First-principles data

Calculations on hexagonal HoTi₂B₆ (P6/mmm) with PBE yield a crystal density of 6.29 g/cc, an energy relative to competing phases of 12 meV/atom and a Fermi-level density of states of 0.19 per eV per atom.
Calculations on cubic LiVIr₂ (Fm3̄m) with r2SCAN yield a K0 of 246 GPa.
With r2SCAN, we obtain for monoclinic NaMoO₂ (C2/m) a crystal density of 5.62 g/cc, an energy relative to competing phases of 133 meV/atom and a crystal binding energy relative to isolated atoms of 4.92 eV per atom.
Calculations on cubic strontium manganite (Pm3̄m) (start: r²SCAN) with DFT (r2SCAN) yield a band gap of the r2SCAN starting point for G0W0 of 0.91 eV.
Calculations on monoclinic TiMoF₆ (P2₁/c) with r2SCAN+U yield a volume of 14 Å3/atom.
With r2SCAN+rVV10, we obtain for trigonal Mo₂Sb₃Se₄ (P3) (no spin) an E_form of -0.4 eV per atom.
Calculations on rhombohedral lutetium(III) chloride (R3̄) with DD-RSH-CAM with spin-orbit coupling yield a computed Eg^dir − Eg (DD-RSH-CAM) of 0.25 eV.
Calculations on RbAs3F10 (Cm) with r2SCAN yield a total magnetic moment per atom of 0.0 μB/atom.
With r2SCAN+D4, we obtain for GeAsTe (R3m) a volume of 27 Å3/atom.
Calculations on tetragonal Cs₄PbMnSe₄ (I4̄) with PBE yield a volume of 39 Å3/atom.
Calculations on tetragonal niobium oxytrifluoride (I4) with r2SCAN+rVV10 yield a total magnetic moment per atom of 0.0 μB/atom.
With r2SCAN+U, we obtain for tetragonal Pb₂CrOsO₆ (P4/mmm) a total magnetic moment per atom of 0.0 μB/atom.